Computed values

| compound | space group | case | method | remark | electron affinity [eV] |
|---|---|---|---|---|---|
| (11-20)-oriented rhombohedral InAl4As4Sb surface | No. 160 | 4.1 Å slab | HSE06 hybrid DFT | - | 3.5 |
| (010)-oriented monoclinic In2MnZr2S6 surface | No. 12 | 16.3 Å slab | r²SCAN+rVV10 | not the ground state | 4.4 |
| (110)-oriented monoclinic WSb2S surface | No. 12 | 12.5 Å slab | r²SCAN+SOC | - | 4.6 |
| TaNO | I41md | (110) surface, 9.7 Å film | vdW-DF2 | - | 4.6 |
| (101)-oriented tetragonal scheelite BiVO4 surface | No. 88 | 14.0 Å slab | PBEsol+U | - | 3.4 |
| (010)-oriented orthorhombic SnSi3 surface | No. 44 | film thickness: 19.8 Å, termination: H | DFT (PBEsol) | - | 4.1 |
| (010)-oriented monoclinic MgCd2STe2 surface | No. 8 | 8.8 Å slab | DFT (PBEsol) | - | 3.8 |
| (100)-oriented tetragonal BeZn3Te4 surface | No. 121 | 6.0 Å slab | r²SCAN+D3(BJ) | - | 4.5 |
| (001)-oriented monoclinic Si surface | No. 11 | film thickness: 15.7 Å, termination: H | TASK | - | 3.6 |
| wolframite InTaO4 | P2/c | (001) surface, 5.2 Å film | HSEsol | - | 3.7 |
| monoclinic NbSe2I2 | No. 12 | 2D sheet, 2L | DFT-LDA | - | 4.3 |
| (11-20)-oriented hexagonal Cs2AgAuTe2 surface | No. 187 | 9.5 Å slab | TASK | - | 1.1 |
| (100)-oriented tetragonal PbClI surface | No. 129 | 9.5 Å slab | HISS+SOC | - | 4.3 |
| (010)-oriented triclinic BaSn2Te3 surface | No. 2 | 14.0 Å slab | HSE06 hybrid DFT | - | 4.4 |
| monoclinic ZrTeS4 | No. 12 | 2D sheet, 2L | DFT-LDA | - | 5.1 |
| CdSnAsSb | R3m | (11-20) surface, 4.4 Å film | DFT (PBEsol) | - | 4.2 |